1. GaRh<sub>8</sub> (I4/mmm), lattice parameters set to Mn<sub>8</sub>Ga values: DFT-r2SCAN mean nearest-neighbour distance 2.471 Å, Rh-site bond length averaged over the 12 nearest neighbours 2.487 Å